Calculated properties

Compound  Symmetry  Method  Remark  Result
Sr2AgCl6  P2_1/c, no. 14  r2SCAN+rVV10  -  field gradient Vzz (Ag) -9.16 ×10²¹ V/m²; field gradient's asymmetry (Ag) 0.19; field gradient Vzz (Sr) -2.80 ×10²¹ V/m²; field gradient's asymmetry (Sr) 0.80; quadrupole coupling size (Sr) 20.7 MHz; highest NQR line (Sr) 3.26 MHz
Ce4Mn4O11  Pm, no. 6  r2SCAN+U  -  electron mass (at 13° from the normal to the ab plane) 0.47 m_e; electron mass (at 13° from a) 1.0 m_e
Cs3Cu5O4  P2_1/c, no. 14  r²SCAN  -  calculated least direct gap 1.98 eV
La4ON2  R-3m, no. 166  r2SCAN+rVV10  -  volume 21.2 Å³/atom
SnNb3Se6  P6_322, no. 182  r²SCAN  -  unscreened plasma energy of free electrons 2.05 eV; least unscreened plasma energy over polarisations 0.69 eV; lowest plasmon 19.64 eV; sunlight absorbed by an opaque piece 64 %; daylight through a 10 nm film 38 %; width of hyperbolic range 0.13 eV
Sr4SnRuO8  P4/mmm  r²SCAN  -  shear modulus 72.2 GPa; Young's modulus 183 GPa; Poisson ratio 0.27; density 5.80 g/cm³; hydrostatic bulk modulus 133 GPa; universal anisotropy index 0.21
Pd6GeAs2  P-62m  r²SCAN  -  states at the Fermi level per eV per atom of its element (Pd 4d) 0.34; states at the Fermi level per eV per atom of its element (Ge 4s) 0.046; states at the Fermi level per eV per atom of its element (Ge 4p) 0.23; states at the Fermi level per eV per atom of its element (As 4s) 0.14; states at the Fermi level per eV per atom of its element (As 4p) 0.61
Ca2Mg4Zn  R-3m  r²SCAN  elastically unstable  density 2.27 g/cm³